Computed values

* rhombohedral KBe2BO3F2 (space group R32), N_{O} center, on 1 of 12 sublattice sites: DFT (PBEsol) total spin moment per cell 1 μ_B, largest atomic spin magnetic moment 0.403 μ_B
* Ti2SiGe (space group P-6m2), (11-20) surface, 7.0 Å film: SCAN density of electronic states g(E) within roughly 0.2 eV on either side of the Fermi level 0.971 states/eV per atom
* orthorhombic NiSi (nickel monosilicide) (space group Pmmn), (110) surface plane, 11.0 Å thick: r2SCAN meta-GGA WF 4.84 eV [measured: NiSi (Pnma): work function = 4.82 eV]
* NbWSi4 (space group C2/m), (100) surface, 16.1 Å film: rev-vdW-DF2 WF 4.43 eV
* 1T-PtSe2 (space group P-3m1), sheet, 5 layers: DFT (PBE) density of electronic states g(E) within roughly 0.2 eV on either side of the Fermi level 0.208 states/eV per atom
* trigonal ScInAl2N4 (space group P3m1), (11-20) surface plane, 5.0 Å thick: HSE06 hybrid DFT computed min. direct gap 2.299 eV
* rhombohedral Zn2SSe (space group R3m), S_{Se}^0 center, 28-atom supercell, referenced to the pure elements: DFT (PBEsol) E_f -0.36 eV
* rhombohedral Al2PSb (space group R3m), (11-20) surface plane, 12.4 Å thick: PBE0@PBE computed min. direct gap 2.321 eV
* trigonal Ga2AsSb (space group P3m1), (11-20) surface plane, 10.6 Å thick: DFT (PBEsol) (remark: doubtful: it includes the strain energy of another functional's geometry) specific surface energy 0.48 J m⁻²
* InAuAl2P4 (space group Pmm2), neutral P vacancy (next to 2 Al and 2 Au), 32-atom cell, from the pure elements: PET-OMAD-S (machine-learned potential) E_f 1.23 eV
* Si2AsP, nanosheet: DFT (PBE) (remark: doubtful) electron affinity 3.87 eV
* tetragonal VTaC2 (space group P4/mmm), Zr_{Ta} center, on 1 of 8 sublattice sites: DFT (PBE) (remark: doubtful: the cell may not be fully relaxed) density of electronic states g(E) within roughly 0.4 eV on either side of the Fermi level 0.511 states/eV per atom